PBEsol predicts that monoclinic KRb₅Au₂Br₄ in No. 12 has a bulk modulus B of 13 GPa.

PBEsol predicts that tetragonal YRh₂Zn₂ in No. 127 has a bulk modulus B of 146 GPa.

PBEsol predicts that orthorhombic Y₄AlSe₂ in No. 63 has a bulk modulus B of 71 GPa.

MACE-MPA-0 (machine-learned potential) gives cubic Ba₄S₃O in No. 215 a bulk modulus B of 38 GPa.

MACE-MPA-0 (machine-learned potential) gives BaInAgSSe2 in Cmcm a bulk modulus B of 37 GPa.

SevenNet-l3i5 (machine-learned potential) gives hexagonal Ta₆FeGa₂ in No. 189 a bulk modulus B of 161 GPa.

PET-OMAD-S (machine-learned potential) gives Mg2CdHgTe3Se in P1 a bulk modulus B of 38 GPa.

rVV10 predicts that trigonal PoSbBr in No. 156 has a bulk modulus B of 32 GPa.

PET-OMat-S (machine-learned potential) gives orthorhombic Ta₂NbW₃Mo₆ in No. 71 a bulk modulus B of 248 GPa.

rVV10 predicts that orthorhombic CdSn₇O₈ in No. 25 has a bulk modulus B of 32 GPa.

PET-OMat-S (machine-learned potential) predicts that tetragonal HfZr₃TiN₅ in No. 107 has a bulk modulus B of 241 GPa.

PBEsol gives triclinic MgHg₂SSe₂ in No. 1 a bulk modulus B of 52 GPa.

SevenNet-l3i5 (machine-learned potential) predicts that tetragonal RuFe₂Al₃ in No. 123 has a bulk modulus B of 186 GPa.

r2SCAN predicts that TiRu4Ge3 in Pmmm has a bulk modulus B of 238 GPa.

PET-OMat-S (machine-learned potential) gives monoclinic Y₂Ni₆AlTl₃ in No. 12 a bulk modulus B of 105 GPa.

PBEsol predicts that hexagonal Hf₂W₂C₃Si in No. 194 has a bulk modulus B of 248 GPa.

PBEsol predicts that TiNb2Ru6Al3 in Immm has a bulk modulus B of 242 GPa.

PBEsol predicts that monoclinic Ti₂IrSi₂ in No. 12 has a bulk modulus B of 181 GPa.

PBEsol predicts that orthorhombic MnGaIn in No. 38 has a bulk modulus B of 90 GPa.

PET-OMAD-S (machine-learned potential) predicts that monoclinic Sr₂Ag in No. 12 has a bulk modulus B of 17 GPa.

PET-MAD-S 1.6 (machine-learned potential) predicts that monoclinic Ti₈AlSb₂ in No. 12 has a bulk modulus B of 94 GPa.

MACE-MPA-0 (machine-learned potential) predicts that Sc3Zn4SnSi in P-6 has a bulk modulus B of 82 GPa.

PBEsol predicts that rhombohedral BeHg₃Te₃S in No. 160 has a bulk modulus B of 47 GPa.

MACE-MPA-0 (machine-learned potential) predicts that IrPt4Ni7 in P-3m1 has a bulk modulus B of 231 GPa.

MACE-MPA-0 (machine-learned potential) gives Mg4In2N in I41/amd a bulk modulus B of 59 GPa.

MACE-MPA-0 (machine-learned potential) predicts that CaPd2Au4 in I4/mmm has a bulk modulus B of 102 GPa.

PET-OMAD-S (machine-learned potential) predicts that tetragonal ZrBi in No. 129 has a bulk modulus B of 86 GPa.

MACE-MPA-0 (machine-learned potential) gives tetragonal HfZr₃VN₅ in No. 107 (remark: not the ground state) a bulk modulus B of 250 GPa.

PBEsol predicts that trigonal Zr₂Ni₄GaSb in No. 164 has a bulk modulus B of 166 GPa.

PBEsol gives Ca6SeTe5 in C2/m a bulk modulus B of 42 GPa.

PET-OMat-S (machine-learned potential) gives tetragonal Mg₅Pt₃ in No. 140 a bulk modulus B of 85 GPa.

HSE06 gives tetragonal RbCuF₃ (rubidium copper trifluoride) in No. 140 a bulk modulus B of 35 GPa.